We ran r2SCAN+rVV10 on the etch step (*O)3SiF + H2O(g) → (*O)2SiF(OH) + *OH (H2O breaking the Si-O back bond; once the site has reacted with 1 HF) on bare (0001) surface of α-quartz SiO$_{2}$, capped by siloxane (Si–O–Si) bridges (1.44 nm² slab model) and found that its Si-O distance at the transition state (a bond that the reaction forms) is 1.77 Å, its O-H distance at the transition state (a bond that the reaction forms) is 1.27 Å, its scissile O–H bond length in the transition structure is 1.16 angstrom, its scissile Si–O bond length in the transition structure is 1.92 angstrom and its TS imag. freq. (lower limit) is 951 cm-1.